DFT-r2SCAN run on orthorhombic Ti₂MnIr₂AuGa₂ [Pmm2] finished: mean Bader basin volume (Ti) = 9.5 Å³, mean Bader basin volume (Mn) = 12.3 Å³, mean Bader basin volume (Ir) = 20.9 Å³, mean Bader basin volume (Au) = 19.1 Å³, mean Bader basin volume (Ga) = 13.0 Å³
r2SCAN shifted to the HSE06 gap run on rhombohedral Ba₂HgO₃ [R3̄m] finished: refractive index at 589 nm (across c) = 1.90, refractive index at 589 nm (along c) = 2.14